[vdW-DF-C09] LaScPtNiZn4 [Amm2]: DOS within ~0.2 eV of E_F = 0.491 states/eV per atom